amorphous SiO2 with 4.1 OH per nm², band of the C-C stretch of CH3 bonded to C (mixed with the N-C stretch of CH3 bonded to N; one mode per cell) at the reacting site before the step O-H* + O-Hf(NEtMe)3* → (O)2Hf(NEtMe)2* + HNEtMe (earlier: Hf(NEtMe)4 binds at O-H and loses NEtMe as HNEtMe), 1.5 nm² cell / r2SCAN+rVV10 (remark: one small patch, and a learned potential made the glass) / bond length averaged over the stretching bonds 1.516 Å / interatomic force constant along the bond axis, from the Cartesian Hessian 19.4 eV/Å² / contrib. of named motion to band 34 %
gas-phase dissociative electron attachment e⁻ + Bi(OMe) → Bi⁻ + OCH3 / PBE0-D3(BJ)//ωB97X-D3(BJ) (remark: not checked against measurements) / thermodynamic threshold (T = 0 K) 0.98 eV